When the rhombohedral Bi(01-12) surface in R-3m, rhombohedral is calculated with r²SCAN+rVV10, the surface energy per unit area is 0.42 J/m^2. As measured, Bi (phase not stated) has a mean surface energy of 0.501 J/m² (509 to 518 K).
We ran r²SCAN on the Cd2GeSiP4(110) surface in I-4, tetragonal and found that its surface energy per unit area is 0.76 J/m^2.
When the YZrRe3Os(10-12) surface in P6_3mc, hexagonal is calculated with r²SCAN, the surface energy per unit area is 2.63 J/m^2.
When the As4S6(111) surface in Fd-3m, cubic is calculated with r²SCAN+rVV10, the surface energy per unit area is 0.07 J/m^2.
We ran r²SCAN on the Sr2TiGeO6(110) surface in P4/mmm, tetragonal and found that its surface energy per unit area is 1.32 J/m^2.
We ran r²SCAN on the body-centered cubic Ag3PO4(221) surface (remark: perhaps lowered by a distortion) and found that its surface energy per unit area is 0.65 J/m^2.
When the Lu3Ru4Ge13(110) surface in Pm-3n, cubic is calculated with GGA-PBEsol, the surface energy per unit area is 1.26 J/m^2.
We ran r²SCAN+rVV10 on the MgSnO2(OH)2(001) surface in Pm, monoclinic and found that its surface energy per unit area is 0.77 J/m^2.
When the Ta2TeSe2(10-1) surface in P2_1/m, monoclinic is calculated with r²SCAN, the surface energy per unit area is 0.17 J/m^2.
We ran r²SCAN on the CaLa2Ga6(11-21) surface in P6/mmm, hexagonal and found that its surface energy per unit area is 0.95 J/m^2.
We ran r²SCAN on the (11-20) surface of C14 ZrAl2 in P63/mmc and found that its surface energy per unit area is 1.72 J/m^2.
When the (013) surface of Pt2Zn in Pnma is calculated with r²SCAN, the surface energy per unit area is 1.59 J/m^2.